[LAK] Sb2SeTe2 (P-1), sheet, 1 layer (remark: doubtful: it includes the strain energy of another functional's geometry): energy of formation = -0.04 eV/atom